{"formula": "W-site Sb in free-standing 2H-WSe2 single layer", "xc": "rev-vdW-DF2", "remark": "such values missed their lab check", "transition level above valence band (+1/0) [eV]": -0.08, "transition level below conduction band (+1/0) [eV]": 1.68, "transition level relative to the vacuum level (+1/0) [eV]": -5.40, "transition level above valence band (0/-1) [eV]": 0.79, "transition level below conduction band (0/-1) [eV]": 0.81, "transition level relative to the vacuum level (0/-1) [eV]": -4.53}